First-principles data

| formula | space group | system | functional | result |
|---|---|---|---|---|
| cubic Bi1 Rb1 Tl2 | #225 | - | r2SCAN+rVV10 | cell volume per atom 33 Å^3/atom |
| inverse Heusler Fe2CoSi | #216 | (111)-oriented surface | r2SCAN | specific surface energy 2.6 J m⁻² |
| cubic perovskite caesium calcium bromide | #221 | - | r2SCAN+rVV10 | bulk modulus 24 GPa |
| Mg2CoH5 | P4/nmm | - | HSE06 | calculated E_g (direct) 2.61 eV |
| tetragonal Al2 As1 Cu1 Se2 | #119 | - | r2SCAN+rVV10 | density 4.45 g/cc; decomposition energy ΔE_d (compound minus competing phases) 13 meV per atom; cohesive energy 4.03 eV per atom |
| CaCo2O4 | I41/a | - | r2SCANh | band gap calculated with the r2SCANh hybrid functional 2.24 eV; r²SCANh direct–fundamental gap difference 0.10 eV |
| HfNbInC | P-3m1 | (0001) surface | r2SCAN | specific surface energy 2.0 J m⁻² |
| tetragonal F6 Rb2 V1 | #139 | - | r2SCAN | formation energy -3.2 eV per atom |
| Si2N3H | Cmc21 | - | diffusion Monte Carlo on cohesion (with LDA's fixed nodes, against r2SCAN+rVV10) | diffusion Monte Carlo correction to the cohesive energy 0.00 eV per atom |
| monoclinic Ca1 Ge4 O9 | #5 | - | AFQMC on the volume (with the RPA's size correction) | equilibrium volume V_0 from auxiliary-field QMC 13.86 Å^3/atom; auxiliary-field quantum Monte Carlo correction to the volume 0.1 %; AFQMC bulk modulus 104.9 GPa |
| tetragonal Se3 Te1 Zn4 | #121 | - | the RPA on the bulk modulus (on r2SCAN's orbitals) | B_RPA 61.3 GPa |
| CrMn2B4 | Immm | - | r2SCAN | density 6.01 g/cc; decomposition energy ΔE_d (compound minus competing phases) 2 meV per atom; cohesive energy 5.38 eV per atom; density of states at the Fermi energy 0.37 per eV per atom |
| MgZr3Fe8 | R3m | - | r2SCAN | bulk modulus 132 GPa |
| tetragonal Co1 Mn1 | #123 | - | r2SCAN | formation energy -0.1 eV per atom |
| cubic Ti1 W4 Zr1 | #216 | - | r2SCAN | density 13.55 g/cc; decomposition energy ΔE_d (compound minus competing phases) 65 meV per atom; cohesive energy 7.08 eV per atom; density of states at the Fermi energy 0.38 per eV per atom |
| orthorhombic Mg1 O10 V4 | #38 | start: HSE06 | spin-polarised G0W0 from HSE06 | onset of empty d states above E_C in HSE06-based G0W0 0.00 eV |